We ran r2SCAN+SOC on Ca2 Ge2 Mg1 Pb1 in P4̄m2 (P4̄m2-type order, 33% pairs of dissimilar atoms) (remark: doubtful: it includes the strain energy of another functional's geometry) and found that its energy relative to the P-4m2 order with 100% unlike pairs is 84.46 meV/atom.